Computed values

Formula & System & Method & Remark & Result \\
\hline
Int-2 in the acidic hydrolytic breaking of the silicon–oxygen bond of SiF₃–OSiH₃ (cluster model for SiO₂) with aqueous H₃O⁺ & 2 further explicit waters, etchant at 1 mol/L, associative path; at this point: adduct & ωB97M-V/SMD//B3LYP-D4 & - & Si(central)–O(leaving) Wiberg index 0.40; IAO charge on the central Si atom 2.05 e; net atomic charge of the leaving O from IAO population analysis -0.83 e \\
H/Si(100)-(2×1) with one H at each end of every dimer & reaction Si-H* + InCp → Si-In* + CpH (ligand exchange on a hydrogen-ended surface), A_cell = 1.18 nm² & transition-state theory on HSE06-D3(BJ)//r²SCAN+rVV10 with a ωB97M-V cluster correction & not checked against measurements & log10(r/s⁻¹) per free site from the gas at 1 Torr and 100 °C -13.0; log10(r/s⁻¹) per free site from the gas at 1 Torr and 200 °C -9.8; log10(r/s⁻¹) per free site from the gas at 1 Torr and 300 °C -7.7; log10(r/s⁻¹) per free site from the gas at 1 Torr and 400 °C -6.2; base-10 log of the elementary-step rate constant, in s⁻¹, from the adsorbed initial state at 100 °C -6.9; base-10 log of the elementary-step rate constant, in s⁻¹, from the adsorbed initial state at 200 °C -2.7 \\